DFT results

Formula, Space group, Case, Method, Remark, Average Fermi velocity [10⁵ m/s]
AuGaO2, P3m1, -, PBE+U+D3(BJ), -, 1.288
ZrTiN2, P-6m2, -0.75% biaxial strain in the (0001) plane, r²SCAN, doubtful, 4.231
CuCl2, P4/mmm, -, PBE+D3, -, 4.295
CoNiCuIn, F-43m, -, LDA, -, 2.433
Cr3Ge, Pm-3m, -, GGA-PBEsol, doubtful, 2.242
hcp Lu, -, 6 GPa, GGA-PBE, doubtful, 3.152
InNi3, I4/mmm, -, r²SCAN, -, 2.441
CoNiSnSi, P4mm, -1.5% biaxial strain in the (001) plane, GGA-PBE, -, 3.205